AgBSSe [I2₁2₁2₁, no. 24]
functional: r²SCANh
total magnetic moment per atom: 0.0 μB per atom

Br₃Li₂Rb [Cmc2₁, no. 36]
functional: r²SCAN+rVV10
total magnetic moment per atom: 0.0 μB per atom

Br₂Cl₆I₃Sb [P1̄, no. 2]
functional: r²SCAN+D4
total magnetic moment per atom: 0.0 μB per atom

Hf2BN [Cmcm]
functional: DFT (r2SCAN)
total magnetic moment per atom: 0.0 μB per atom

IPdSe₂ [Pmma, no. 51]
functional: DFT (r2SCAN)
total magnetic moment per atom: 0.0 μB per atom

HgSnSr₂Te₄ [P4/mmm, no. 123]
functional: hybrid DFT (HSE06)
total magnetic moment per atom: 0.0 μB per atom

Co₂Cs₂O₅ [Cccm, no. 66]
functional: r²SCAN+rVV10
total magnetic moment per atom: 0.0 μB per atom

BaHgO₂ [R3̄m, no. 166]
functional: hybrid DFT (HSE06)
total magnetic moment per atom: 0.0 μB per atom